Computed values

At the HSE level, Li5SbO5 (#12) shows a calculated band gap of 4.98 eV.
According to rVV10, C6H10O3 (#145) has a lowest optical phonon at the zone centre (negative if imaginary) of 34.97 cm⁻¹.
At the HSE level, Zr2La2O7 (#227) (-1.2% biaxial strain in the (111) plane) (remark: doubtful) shows a hole mass (harmonic mean over directions) of 0.798 m_e.
At the GGA-PBEsol level, FeHf2Si (#38) shows a volume of 16.2 Å³/atom.